Computed values

Crystal, Space group, Case, Method, Remark, Result, measured
NbY2KO6, C2/m, -, r²SCAN, without LO-TO splitting, top zone-centre optical mode 800 cm^-1, -
Zn7MgO8, P3m1, "+3% biaxial strain in (0001), no Poisson relaxation", r²SCAN, -, average distance from each atom to its closest neighbor 2.011 Å; shortest O–neighbor distance in the first coordination shell 2.008 Å; longest O–neighbour distance in the first coordination sphere 2.020 Å, -
AgKC2, P4/mmm, -2.25% equibiaxial strain in (110), HSE06, -, calculated direct band gap 3.516 eV; E(ε) − E(0) 13.19 meV per atom; direction-averaged in-plane stress σip (positive for tension) -4.040 GPa, -
W2NbTaBC, P1, -, vdW-DF-cx, -, electronic density of states near the Fermi level (within about 0.4 eV) 0.384 states/eV per atom, -
GaTi2B6, R-3m, -, r²SCAN, -, enthalpy of formation -0.5 eV per atom, -
InAgSiTe4, I-4, -, r2SCAN+D3(BJ), -, mean atomic volume 32 Å³/atom, -
AlIrOsHf, F-43m, -, PET-OMAD-S (machine-learned potential), -, polycrystalline shear modulus in the Voigt-Reuss-Hill approximation 115.4 GPa; isotropic Young's modulus in the Voigt–Reuss–Hill (VRH) scheme 296.1 GPa; elastic stiffness coefficient c11 367.9 GPa; elastic stiffness coefficient c12 157.6 GPa; elastic stiffness coefficient c44 122.7 GPa; Hill-averaged Poisson ratio 0.283, -
Cs2NaKSe2, P4mm, -, r²SCAN, -, me* 0.37 m0, -
In2Ga3As4Sb, R3m, -1% biaxial strain in the (0001) plane, PBEsol, -, minimum optical phonon frequency ω_min at the Γ point (imaginary modes negative) 26.53 cm^-1, -
CoNiVSi3, I212121, -, r²SCAN, doubtful: the gap is so narrow that the bands may be inverted, me* 0.50 m0, -
AuNaCs2O, P4/mmm, -, PBEsol, -, mean atomic volume 31 Å³/atom, -
Ca2VAsO7, Cm, -, r²SCAN, -, calculated direct band gap 4.080 eV, -
Lu4CS3, I4/mmm, on the lattice of Sc4CS3, LDA, -, electronic density of states near the Fermi level (within about 0.2 eV) 0.257 states/eV per atom, -
zinc-blende GaP, F-43m, -, r²SCAN, -, bulk modulus B0 89 GPa, bulk modulus 88.7 GPa (zincblende)
AgSrSeCl, P4/nmm, -, LDA, -, hole conductivity effective mass (directional harmonic mean) 0.555 m0, -
Pd7Y, Fm-3m, -, PBEsol, -, mean atomic volume 16 Å³/atom, -